Simulation summary

We ran MACE-MPA-0 (machine-learned potential) on tetragonal NaLaTi$_2$O$_6$ (sodium lanthanum titanate) in No. 123 and found that its second-order elastic constant C$_{44}$ is 86.46 GPa, its Poisson's ratio (Voigt–Reuss–Hill average) is 0.284, its isotropic aggregate V$_P$ is 8.029 km/s, its polycrystalline transverse sound velocity is 4.411 km/s and its θ$_D$^el is 640.1 K.

We ran PET-OMAD-S (machine-learned potential) on InAl2As3 in P3m1 (on the lattice of InAl2Sb3) and found that its second-order elastic constant C$_{44}$ is 24.35 GPa, its Poisson's ratio (Voigt–Reuss–Hill average) is 0.036, its isotropic aggregate V$_P$ is 3.898 km/s, its polycrystalline transverse sound velocity is 2.704 km/s and its θ$_D$^el is 279.1 K.